Calculated properties

ZnCo2Nb2 (P4/mbm, no. 127)
functional: DFT-r2SCAN
energy of the lowest competing magnetic order relative to the lowest altermagnetic order: 5.9 meV per magnetic atom

RuMoP (Pnma, no. 62)
functional: DFT-r2SCAN
energy of the lowest competing magnetic order relative to the lowest altermagnetic order: 6.3 meV per magnetic atom